Simulation summary

With r2SCAN+rVV10, we obtain for YVSeS<sub>3</sub> (#2) a volume of 25 A^3/atom.
Calculations on La<sub>2</sub>Pd<sub>4</sub>Zn<sub>3</sub>In (#115) with r²SCAN yield a volume of 20 A^3/atom.
Calculations on C<sub>9</sub>H<sub>27</sub>Ge<sub>4</sub> (#148) with r2SCAN+rVV10 yield a volume of 10 A^3/atom.
With r²SCAN, we obtain for Ta<sub>2</sub>Ru<sub>3</sub> (#139) a volume of 16 A^3/atom.